Task: estimate the r²SCAN result for AgBa4F10 in R-3m, rhombohedral.
Answer: Curie point Tc 1.5 K, mean-field transition temperature TMF 3.2 K, TCW 3.2 K and bandwidth of the spin-wave dispersion 2.5 meV

Task: estimate the r²SCAN result for AgZn4Al in C2/c.
Answer: bulk elastic modulus 70 GPa